Simulation summary

compound  space group  case  functional  result
Mn4AgO8  R-3m  +1.6% uniaxial strain along [11-20]  DFT-PBEsol  largest single-site spin moment (m_max) 2.622 μB; strain energy 2.045 meV per atom; uniaxial normal stress (compression negative) 3.592 GPa
BaPbFeO3  Imm2  at 2.5 GPa  DFT-PBEsol  largest single-site spin moment (m_max) 2.602 μB